Calculated properties

r2SCAN meta-GGA gives NiRu2 [I4/mmm] a ρ_calc of 11.42 g cm⁻³, a mean distance to the closest neighbouring atom of 2.600 Å, a cell parameter a of 2.643 Å, a lattice parameter c of 10.85 Å and an average nearest-neighbor distance at the 12-coordinate Ni site of 2.616 Å.
r2SCAN meta-GGA gives InCu2Co [P4/mmm] (remark: doubtful: the run may have ended in a false, metastable or unconverged electronic or spin state) a ρ_calc of 9.471 g cm⁻³, a mean distance to the closest neighbouring atom of 2.599 Å, a cell parameter a of 3.676 Å, a lattice parameter c of 3.903 Å and an average nearest-neighbor distance at the 12-coordinate Co site of 2.654 Å.
r2SCAN meta-GGA gives HfTiNS [P63mc] a ρ_calc of 8.481 g cm⁻³, a mean distance to the closest neighbouring atom of 2.273 Å, a cell parameter a of 3.290 Å, a lattice parameter c of 11.38 Å and an average nearest-neighbor distance at the 6-coordinate N site of 2.191 Å.
rVV10 gives Mn3Te4 [R-3m] a ρ_calc of 6.155 g cm⁻³, a mean distance to the closest neighbouring atom of 2.785 Å, a cell parameter a of 4.003 Å, a lattice parameter c of 39.39 Å and an average nearest-neighbor distance at the 6-coordinate Mn site of 2.843 Å.
In experiments on MgO (periclase, Fm-3m), the density is 3.6 g/cm³ (298 K). r2SCAN meta-GGA gives NiAs-type MgO [P63/mmc] a ρ_calc of 3.575 g cm⁻³, a mean distance to the closest neighbouring atom of 2.110 Å, a cell parameter a of 2.917 Å, a lattice parameter c of 5.081 Å and an average nearest-neighbor distance at the 6-coordinate O site of 2.110 Å.
DFT (PBEsol) gives Er3Sb2Te [P-3m1] a ρ_calc of 8.272 g cm⁻³, a mean distance to the closest neighbouring atom of 3.062 Å, a cell parameter a of 4.345 Å, a lattice parameter c of 10.72 Å and an average nearest-neighbor distance at the 6-coordinate Er site of 3.080 Å.
rVV10 predicts that HgSbO2F [P21/m] has a ρ_calc of 7.486 g cm⁻³, a mean distance to the closest neighbouring atom of 2.106 Å, a cell parameter a of 5.502 Å, a b lattice parameter of 4.134 Å, a lattice parameter c of 7.398 Å and a β angle of the conventional unit cell of 100.1 °.
r2SCAN meta-GGA gives Cu4AlRh [P4/mmm] a ρ_calc of 8.682 g cm⁻³, a mean distance to the closest neighbouring atom of 2.493 Å, a cell parameter a of 2.974 Å, a lattice parameter c of 8.304 Å and an average nearest-neighbor distance at the 12-coordinate Al site of 2.625 Å.
r2SCAN meta-GGA predicts that Sc2Pd2ZnAu [Amm2] has a ρ_calc of 9.158 g cm⁻³, a mean distance to the closest neighbouring atom of 2.743 Å, a cell parameter a of 4.839 Å, a b lattice parameter of 4.869 Å, a lattice parameter c of 8.697 Å and an average nearest-neighbor distance at the 10-coordinate Zn site of 2.844 Å.
r2SCAN meta-GGA gives Mo3Nb [Immm] a ρ_calc of 9.788 g cm⁻³, a mean distance to the closest neighbouring atom of 2.742 Å, a cell parameter a of 3.182 Å, a b lattice parameter of 4.502 Å, a lattice parameter c of 9.017 Å and an average nearest-neighbor distance at the 14-coordinate Nb site of 2.942 Å.
r2SCAN meta-GGA predicts that Ag2AcScSe4 [P2/m] has a ρ_calc of 6.598 g cm⁻³, a mean distance to the closest neighbouring atom of 2.820 Å, a cell parameter a of 7.059 Å, a b lattice parameter of 4.218 Å, a lattice parameter c of 7.460 Å and a β angle of the conventional unit cell of 114.4 °.
r2SCAN meta-GGA gives Mo2NbHf [P4/mmm] a ρ_calc of 11.05 g cm⁻³, a mean distance to the closest neighbouring atom of 2.803 Å, a cell parameter a of 3.246 Å, a lattice parameter c of 6.608 Å and an average nearest-neighbor distance at the 8-coordinate Nb site of 2.777 Å.